According to ωB97M-V/SMD//B3LYP-D4, the intermediate (IM) on the aqueous-phase pathway for Al–O bond breaking by HF in the AlF2(H2O)-OAl(OH)2(H2O) cluster model of Al2O3 (3 further explicit waters, etchant at 1 mol/L, a path on which the metal first binds the new group; at this point: with the bond whole and a new group other than water on the metal) has a Wiberg bond index of the Al–O bond to the leaving group of 0.38 and an IAO charge on the central Al atom of 1.52 e.